DFT results

Mo2 Ni3 Pd3 W1 (Pmmn), neutral nickel vacancy defect
functional: r²SCAN
change in total supercell magnetisation on introducing a vacancy: 0.00 Bohr magnetons

Ta2AlC (R-3m), neutral Al vacancy
functional: r²SCAN
change in total supercell magnetisation on introducing a vacancy: 0.00 Bohr magnetons

N3 Sc2 Ta1 (Pnma), neutral nitrogen vacancy defect
functional: r²SCAN
change in total supercell magnetisation on introducing a vacancy: 0.00 Bohr magnetons

As3 Bi1 Ca4 Sr12 Te10 (R3m), neutral tellurium vacancy defect
functional: r2SCAN+rVV10
change in total supercell magnetisation on introducing a vacancy: 0.00 Bohr magnetons

Ca2MgFe(CO3)4 (P-1), neutral O vacancy
functional: r2SCAN+U
change in total supercell magnetisation on introducing a vacancy: 0.00 Bohr magnetons

BeCdSi2As4 (I-4), neutral Cd vacancy
functional: r²SCAN
change in total supercell magnetisation on introducing a vacancy: 0.00 Bohr magnetons

Ba3 K1 S3 Si1 (I4̄3m), neutral sulfur vacancy defect
functional: r²SCAN
change in total supercell magnetisation on introducing a vacancy: 0.11 Bohr magnetons

CaY3CuAu3Si4 (P63/mmc), neutral Cu vacancy
functional: r²SCAN
change in total supercell magnetisation on introducing a vacancy: 0.00 Bohr magnetons